DFT results

SrNi2Si (space group P63/mmc, No. 194) was studied in r2SCAN+rVV10, where its volume equals 18.1 Å^3/atom.
Within DFT-r2SCAN, CdZn3Se4 (space group P-43m, No. 215) is found to have a r2SCAN Boltzmann-transport lattice thermal conductivity κ_l along the best-conducting direction at room temperature of 8.30 W/(m K) and a lattice thermal conductivity enhancement on isotopic purification at room temperature (r2SCAN) of 2.68 %.
Within DFT-r2SCAN, WAl5 (space group P6322, No. 182) is found to have a shear modulus G of 111 GPa and a modulus of elasticity of 264 GPa.
perovskite LaWN3 (temperature: 300, grain: 20) was studied in DFT-PBEsol, where its κ_L in the highest-conductivity direction (BTE, PBEsol, 300 K) equals 6.43 W/(m K), its PBEsol-BTE mean phonon thermal conductivity at room temperature neglecting phonon-isotope scattering equals 6.40 W/(m K), its τ_4ph⁻¹/τ_tot⁻¹ of heat-carrying modes (300 K, BTE, PBEsol) equals 5.6 %, its PBEsol BTE phonon MFP at 50% thermal conductivity accumulation at room temperature equals 10.2 nm, its a-axis lattice thermal conductivity at room temperature (BTE, PBEsol) equals 6.43 W/(m K) and its lattice thermal conductivity along the b axis at room temperature from the Boltzmann transport equation with PBEsol equals 6.43 W/(m K).
The (113) surface of Ag5Sn3 (space group Cmcm, No. 63) was studied in DFT-r2SCAN, where its electron work function equals 4.29 eV.
Within r2SCAN+DMFT at 600 K with a fixed double counting, TmMn6Ga2Sn4 (space group P6/mmm) is found to have a resistivity change with the assumed scattering rate scaled by 0.1 of 2 %, a thermoelectric power factor S²σ of the paramagnetic phase at 600 K from DMFT of 0.0 μW/(cm K²) and a κ_e(600 K) from paramagnetic DMFT of 6.4 W/(m K).
Within DFT-r2SCAN, Sc3AlB4 (space group P-6m2, No. 187) is found to have a net magnetic moment μ of 0.00 μB/atom.
Within r2SCAN, from the Fermi surface, Pt2AgGa (space group P4/mmm) is found to have a mean plasma energy ħω_p of 3.30 eV.
Within Boltzmann equation in the hybrid HSE06, BeZnGe2Sb4 (space group I-42m, No. 121) (remark: without scattering by electrons; metallic, and in good metals electrons carry most of the heat; the lattice part leaves out scattering by electrons, so may be too high) is found to have a ratio of κ_L along the most conductive direction to that along the least conductive at room temperature (Boltzmann transport, HSE06) of 1.14, a lattice thermal conductivity along the least conductive direction at room temperature (BTE, HSE06) of 24.49 W/(m K) and a Tr(κ_ph)/3 at room temperature at the HSE06 level of 26.7 W/(m K).
Within DFT-r2SCAN, B3 AlAs is found to have a bulk elastic modulus of 76 GPa. When it is measured, the bulk modulus is 74 GPa (zincblende).
Ba3Ta4O12 (space group Im-3m, No. 229) (temperature: 300) was studied in DFT-PBEsol (remark: without scattering by electrons; metallic, and in good metals electrons carry most of the heat; the lattice part leaves out scattering by electrons, so may be too high), where its κ_L in the highest-conductivity direction (BTE, PBEsol, 300 K) equals 11.39 W/(m K), its PBEsol-BTE mean phonon thermal conductivity at room temperature neglecting phonon-isotope scattering equals 11.43 W/(m K), its a-axis lattice thermal conductivity at room temperature (BTE, PBEsol) equals 11.39 W/(m K), its lattice thermal conductivity along the b axis at room temperature from the Boltzmann transport equation with PBEsol equals 11.39 W/(m K) and its PBEsol phonon thermal conductivity in the c direction at room temperature from the Boltzmann transport equation equals 11.39 W/(m K).
Within DFT-r2SCAN, Ti4GaN2 (space group P63/mmc, No. 194) is found to have an enthalpy of formation of -1.35 eV/atom.
Within Boltzmann equation in r2SCAN, ZrOSe (space group P213, No. 198) is found to have a ratio of coherence conductivity κ_c to total lattice thermal conductivity κ_L at room temperature (BTE with the r2SCAN functional) of 1.58 %, a κ_L,max/κ_L,min at room temperature (r2SCAN, BTE) of 1.00, a lattice contribution to the thermal conductivity along the least conducting axis at room temperature, calculated by solving the BTE with the r²SCAN functional of 8.10 W/(m K), a mean phonon Γ/ω at room temperature (r2SCAN BTE) of 0.65 %, a r2SCAN BTE lattice thermal conductivity at room temperature, averaged over x, y and z of 8.10 W/(m K) and a direction-averaged κ_L (r2SCAN, 300 K, 20 nm grains) of 2.9 W/(m K).
HfNi3Ge2 (space group C2/m, No. 12) was studied in r2SCAN, quasi-harmonic to first order, where its average linear CTE at room temperature (r2SCAN) equals 10.4 ×10⁻⁶ K⁻¹, its average linear thermal expansion coefficient from 300 to 1000 K calculated with r2SCAN equals 11.0 ×10⁻⁶ K⁻¹, its mode-averaged Grüneisen parameter at room temperature calculated with the r²SCAN functional equals 1.89 and its (∂P/∂T)_V at room temperature (r2SCAN) equals 5.39 MPa/K.
Within DFT-r2SCAN, rock-salt InAs (space group Fm-3m) is found to have a shear modulus G of 33 GPa and a modulus of elasticity of 86 GPa. In the lab, InAs (F-43m) shows a shear modulus of 28 GPa and a Young's modulus of 74 GPa.
OsGa3 (space group P42/mnm, No. 136) was studied in r2SCAN+rVV10, where its shear modulus G equals 80 GPa and its modulus of elasticity equals 201 GPa.
The (110) surface of BiAl2Se4 (space group P4/nnc, No. 126) was studied in r2SCAN+rVV10, where its specific surface energy equals 0.41 J/m2.
Within DFT-r2SCAN, Y3Pt4Ge6 (space group P21/m) is found to have a ratio of the two largest principal plasma energies (smaller/larger) of 0.66, a total solar absorptance of a smooth, flat surface of 46 %, a visible light transmittance of a film 10 nm thick of 30 %, a −ε′/ε″ (633 nm) of 0.00, a reflectance R at λ = 633 nm of 47 % and a reflectance contrast between polarisations at 633 nm of 10 points.
La4Mg3Rh2 (space group P2/m) was studied in DFT-r2SCAN, where its volume equals 27.9 Å^3/atom.
Within DFT-HSE06, Cd2Ge2AsP3 (space group C2, No. 5) is found to have a phonon thermal conductivity along a at room temperature from the BTE with HSE06 force constants of 11.30 W/(m K), a BTE-calculated LTC along the b axis at room temperature using HSE06 of 11.03 W/(m K), a component of the lattice thermal conductivity tensor along c at room temperature (DFT-HSE06, BTE) of 12.01 W/(m K), a HSE06 BTE mean free path Λ_50 at 50% thermal conductivity accumulation at room temperature of 329.4 nm, a Tr(κ_L)/3 of the isotope-pure crystal at room temperature from the phonon Boltzmann equation with HSE06 of 11.84 W/(m K) and a 4-phonon scattering normalised by total scattering for heat-transporting modes at room temperature (phonon Boltzmann equation, HSE06 hybrid DFT) of 10.6 %.
Within Boltzmann equation in r2SCAN+rVV10, with Sr's mass set to 40.1, Sr2In2SeS4 (space group P-3m1, No. 164) (temperature: 300, mass of: Sr, mass: 40.1) is found to have an off-diagonal share of the phonon thermal conductivity at room temperature from r2SCAN Boltzmann transport with one atomic species assigned a different mass of 3.12 %, a r2SCAN BTE 4ph share of heat-carrying phonon scattering at room temperature with mass substitution on one element of 10.8 %, a κ-weighted median phonon MFP at room temperature with mass substitution on one element (Boltzmann transport, r2SCAN meta-GGA) of 28.1 nm, a κ_L along a at room temperature (BTE, r2SCAN, one element's mass modified) of 6.88 W/(m K), a κ_L along b at room temperature (r2SCAN, phonon BTE, modified mass for one element) of 6.88 W/(m K) and a c-axis lattice thermal conductivity at room temperature from the Boltzmann transport equation in r2SCAN with the atomic mass of one element altered of 2.09 W/(m K).
Within DFT-r2SCAN, MgPdF6 (space group R-3, No. 148) is found to have a κ_L along a at room temperature (BTE, r2SCAN) of 9.02 W/(m K), a lattice thermal cond. κ_latt ∥ b (T = 300 K, r2SCAN, Boltzmann eq.) of 9.02 W/(m K), a c-axis lattice thermal conductivity at room temperature from the Boltzmann transport equation with r2SCAN of 12.97 W/(m K), a mean free path above which phonons carry half of the heat at room temperature (Boltzmann transport, r²SCAN) of 41.1 nm, an isotope-pure κ_ph at room temperature, averaged over directions (BTE, r2SCAN) of 10.41 W/(m K) and a four-phonon contribution to the total scattering rate of heat-carrying phonons at room temperature (BTE, r2SCAN) of 8.9 %.
Within DFT-r2SCAN, YAl3C3 (space group P63/mmc, No. 194) is found to have a density of 3.91 g/cc, an energy relative to competing phases of -79 meV atom⁻¹ and a cohesive energy of the solid of 5.82 eV/atom.
In3SbTe2 (space group Immm, No. 71) was studied in Meep, on r2SCAN, where its wire-grid extinction ratio (ER) at λ = 193 nm equals 14.0 dB and its wire-grid transmittance T at λ = 193 nm equals 27 %.
Within HSE06, on the structure from r2SCAN, GeSi7 (space group P-43m, No. 215) is found to have a HSE06 electronic dielectric constant of 11.48.
orthorhombic CaHfO3 (gap: HSE06, wavelength: 589, thickness: 500) was studied in DFT-r2SCAN, where its calculated Kane energy at the minimum direct band gap equals 0.59 eV.
Al2SiTe (space group I-42d, No. 122) was studied in r2SCAN+rVV10, where its maximum M_2 (longitudinal acoustic mode) equals 11.37 10⁻¹⁵ s³/kg, its maximum n⁷p²/(ρv) for Brillouin scattering equals 21.3 10⁻⁹ m² s/kg, its orientation-averaged dn/dp equals -4.82 10⁻³ per GPa and its largest stress-optical coefficient equals 29.8 per TPa.
SrBiO3 (space group P21/c) was studied in Boltzmann equation in r2SCAN, where its ratio of coherence conductivity κ_c to total lattice thermal conductivity κ_L at room temperature (BTE with the r2SCAN functional) equals 28.89 %, its κ_L,max/κ_L,min at room temperature (r2SCAN, BTE) equals 1.07, its lattice contribution to the thermal conductivity along the least conducting axis at room temperature, calculated by solving the BTE with the r²SCAN functional equals 1.83 W/(m K), its mean phonon Γ/ω at room temperature (r2SCAN BTE) equals 5.57 % and its r2SCAN BTE lattice thermal conductivity at room temperature, averaged over x, y and z equals 1.90 W/(m K).
CaRhSn2 (space group Cmcm, No. 63) was studied in the bands' velocities (r2SCAN, with PBEsol's spin-orbit correction), where its Drude plasma frequency calculated with r2SCAN equals 4.10 eV.
Mg4HgS5 (space group R3m, No. 160) was studied in DFT-r2SCAN, where its density equals 3.26 g/cc, its energy relative to competing phases equals 38 meV atom⁻¹ and its cohesive energy of the solid equals 3.56 eV/atom.
Within r2SCAN+rVV10, the (10-12) surface of NaCd2 (space group P6/mmm, No. 191) is found to have a specific surface energy of 0.55 J/m2.
Within r2SCAN+rVV10, LaMgSi2 (space group I41/amd) is found to have a degree of current spin polarization (negative when minority-spin dominated) of 0.00 %, a square root of the Fermi-surface average of v_F² of 6.13 10⁵ m/s, a ħω_p (minimum over directions) of 2.08 eV, a ρλ of 34.1 10⁻¹⁶ Ω m², a ρ × λ (best axis) of 28.1 10⁻¹⁶ Ω m² and a ρλ figure of merit along the least favorable axis of 59.3 10⁻¹⁶ Ω m².